Simulation summary

| Formula | System | Theory | Remark | Transition level above valence band of amorphous SiO2 (0/-1) [eV] | Transition level below conduction band of amorphous SiO2 (0/-1) [eV] |
|---|---|---|---|---|---|
| substitutional carbon on the silicon site in the vicinity of the polar-face 4H-SiC/SiO$_2$ interface | amorphous SiO$_2$ on 4H-SiC(000-1) (C face), interface no. 2, 5.2 Å from the interface into the SiO$_2$, site with 4 O nearest neighbours | HSE06 hybrid DFT | one site in one model; one charge is only metastable; this method missed its lab check | 7.55 | -0.07 |